Calculated properties

According to r2SCAN+DMFT at 600 K with a fixed double counting, paramagnetic, Pt3Co13 (#187) (double counting: fixed, kelvin: 600) has an E_g (DMFT, paramagnetic) of 0.0 eV.

According to r2SCAN+DMFT at 600 K with a fixed double counting, paramagnetic, Rh6Ni5 (#2) (double counting: fixed, kelvin: 600) has an E_g (DMFT, paramagnetic) of 0.0 eV and a DFT+DMFT mass enhancement factor of 1.50.